- amorphous Ga-Zn mixed oxide with a molar Ga-to-Zn ratio of 1:1, O atom (bonded to 1 Ga and 2 Zn; 2.54 Å from the defect) at interstitial H (charge -1; as H on metal; nearest metals Zn at 1.7 Å, Zn at 1.8 Å, Zn at 2.3 Å, Zn at 2.4 Å and Zn at 2.7 Å): r²SCAN (remark: such values missed their lab check; a learned potential made the glass; usually not the lowest form at this charge; includes a lasting rearrangement of the glass) ¹⁷O quadrupole coupling constant (C_Q) -4.56 MHz, electric field gradient asymmetry parameter 0.86